Calculated properties

Y3NiRh (P21/m) / r2SCAN / bare intraband plasma frequency ħω_p 2.50 eV / smallest eigenvalue of the unscreened plasma frequency tensor 2.16 eV / lowest plasmon energy 12.53 eV / negative of the ratio of the real to the imaginary part of the permittivity at 633 nm 0.01 / solar absorptivity of the opaque material 44 % / VLT (10 nm film) 25 %